Calculated properties

Ta4N5 (I4/m), C trapped at a vacancy of N, the lowest of the inequivalent N sites, C next to 5 Ta; PBEsol on rescaled r²SCAN geometries (remark: not checked against measurements); vacancy trapping energy of interstitial carbon neglecting zero-point energy (positive when trapping is favorable) 4.58 eV; C–vacancy binding energy (relative to interstitial C, positive for attraction, with r2SCAN ZPE correction) 4.60 eV
Ru1 Ti1 (Pm-3m), C trapped at a vacancy of Ru, C coordinated by 1 Ru and 4 Ti; r2SCAN (remark: not checked against measurements); vacancy trapping energy of interstitial carbon neglecting zero-point energy (positive when trapping is favorable) 0.99 eV; binding energy Eb between the vacancy and the C interstitial (zero-point vibrations included, positive if binding is favourable) 1.00 eV